Simulation summary

an isolated pair of neutral Co and Rh atoms, lowest electronic state found, relative to the separate atoms; scalar-relativistic ωB97M-V (remark: not checked against measurements); interaction energy (0.3 Å apart): 7800.8 eV; interaction energy (0.35 Å apart): 5239.4 eV; interaction energy (0.4 Å apart): 3634.5 eV; interaction energy (0.45 Å apart): 2596.3 eV; interaction energy (0.5 Å apart): 1907.3 eV; interaction energy (0.6 Å apart): 1016.5 eV
monoclinic InGaZnO4 (space group P2/m, No. 10), complex of a Mg atom occupying a Zn lattice site and a F interstitial defect, Ga and Zn ordered in rows, charge 0, spin 1/2, about C1 symmetry, nucleus: Mg with 1 F at 1.88 Å and 5 O at 1.96 to 2.18 Å, part of the defect, 2.18 Å from the atom with the most spin; PBEsol on HSE06 geometries (remark: a lower, rearranged state exists; the isotropic part lacks core polarization); isotropic ²⁵Mg hyperfine coupling a: 0.79 MHz; axial ²⁵Mg hyperfine coupling b (A∥ = a + 2b): -0.32 MHz
reaction Cu(acac)2(g) + 4 Al(CH3)3(g) → CuAl2(s) + 2 Al(acac)(CH3)2(g) + 8/3 CH3CCH(g) + 20/3 H2(g), acac: acetylacetonate; optB88-vdW//rev-vdW-DF2 (remark: this method missed its lab check, putting depositions too far uphill); electronic reaction energy: 2.02 eV; reaction free energy with each gas at 1 bar (200 °C): -1.97 eV; reaction free energy with each gas at 1 bar (300 °C): -2.58 eV; reaction free energy with each gas at 1 bar (400 °C): -3.20 eV
Pca2₁ ZrO2 with In on 3.12% and Ta on 3.12% of the cation sites, cell relaxed to zero stress, single Zr30InTaO64 SQS, all units switched together through Pbcm, oxygen penetrating the cation planes; r²SCAN (remark: the same calculation in r2SCAN+rVV10 missed its lab check; real films switch at far lower fields); intrinsic coercive field from the path's steepest slope (forward): 14.7 MV/cm; intrinsic coercive field from the path's steepest slope (backward): 14.7 MV/cm